First-principles data

formula & system & method & remark & result \\
\hline
α-cristobalite SiO2(101) with 4.9 single silanols per nm² & band of the Si-O stretch of OH bonded to Hf and Si (mixed with the motion of the slab's own bonds; one mode per cell) at the reacting site after the step B-O-H* + HfCl4 → B-O-HfCl3* + HCl (earlier: BCl3 binds at O-H and loses Cl as HCl, then H2O replaces the grafted group's Cl with OH, releasing HCl (twice)), 1.6 nm² cell & PBEsol & not checked against measurements; the product may have lower forms; rough, from few k-points & in-plane infrared intensity I$_x$ + I$_y$ per cell 120 km/mol \\
silicon (001) (clean, 2x1 reconstruction) & band of the symmetric C-H stretch of CH3 bonded to Ge (one mode per cell) at the reacting site after the step GeH3CH3(g) → GeH2CH3* + H* (at the two atoms of one dimer (bare Si and bare Si)), 2.4 nm² supercell & r2SCAN+rVV10 & not checked against measurements; the product may have lower forms & IR band intensity per simulation cell (electric field along the surface normal) 0.0 km/mol \\
amorphous InGaZnO$_4$ with a surface OH density of 6.9 nm⁻² & band of the bend of OH bonded to Ga and In (the highest in wavenumber of 5 such; one mode per cell) at the reacting site after the step O-SiH2(NEt2)* + H2O → O-SiH2(OH)* + HNEt2 (earlier: SiH2(NEt2)2 binds at O-H and loses NEt2 as HNEt2), 1.2 nm² supercell & PBEsol & not checked against measurements; one small patch, and a learned potential made the glass; the product may have lower forms; rough, from few k-points & in-plane infrared intensity I$_x$ + I$_y$ per cell 150 km/mol \\
β-Si$_3$N$_4$(0001) functionalized with NH$_2$ at 6.0/nm² and NH at 6.0/nm² & band of the bend of NH bonded to two Si (mixed with the antisymmetric Si-N stretch of NH bonded to two Si; the 2nd highest in wavenumber of 3 such; one mode per cell) at the reacting site before the step N-HfCl3* + NH3 → N-HfCl2(NH2)* + HCl (earlier: HfCl4 binds at N-H and loses Cl as HCl), 1.5 nm² supercell & PBEsol & not checked against measurements; rough, from few k-points & in-plane infrared intensity I$_x$ + I$_y$ per cell 260 km/mol \\
hydroxylated m-HfO$_2$(001) surface at a bridging OH coverage of 7.6 nm⁻² & band of the O-H stretch of weakly hydrogen-bonded OH bonded to two Hf (one mode per cell) at the reacting site after the step O-H* + MoO2Cl2 → O-MoO2Cl* + HCl, 1.1 nm² supercell & PBEsol & not checked against measurements; the product may have lower forms & IR band intensity per simulation cell (electric field along the surface normal) 39 km/mol \\
bare Ge(100), with buckled dimers (p(2×2)) & band of the antisymmetric deformation of CH3 bonded to N (mixed with the umbrella of CH3 bonded to N; 16 modes per cell) at the reacting site after the step Hf(NMe2)4 → Hf(NMe2)3* + NMe2*, 1.3 nm² cell & rev-vdW-DF2 & not checked against measurements; the product may have lower forms & IR band intensity per simulation cell (electric field along the surface normal) 20 km/mol \\
clean Mo(110) surface & band of the wag of CH2 bonded to three Mo (one mode per cell) at the reacting site after the step Me* → CH2* + H* (earlier: Me is adsorbed alone), 1.1 nm² supercell & PBEsol & not checked against measurements; the product may have lower forms & IR band intensity per simulation cell (electric field along the surface normal) 0.0 km/mol \\
bare Ir(111) & band of the Hf-Cl stretch of Cl bonded to Hf and Ir (one mode per cell) at the reacting site after the step HfCl4 → HfCl3* + Cl*, 1.0 nm² cell & PBEsol & not checked against measurements; the product may have lower forms & IR band intensity per simulation cell (electric field along the surface normal) 0.4 km/mol \\